r²SCAN gives the (310) surface of A15 Mo3Al [Pm-3n] a vacuum work function of 4.36 eV.
r²SCAN predicts that β-LaS2 has a highest principal lattice thermal conductivity (LTC) at room temperature from an r2SCAN phonon BTE calculation of 3.13 W m⁻¹ K⁻¹.
r²SCAN gives ZrTi3As4 [P3m1] a bulk elastic modulus of 126 GPa.
an optimally tuned hybrid (PBE-based, with a spin-orbit correction) gives tetragonal CsReO4 [I4_1/a] a computed difference between the minimum direct gap and the fundamental gap with the optimally tuned hybrid functional of 0.00 eV.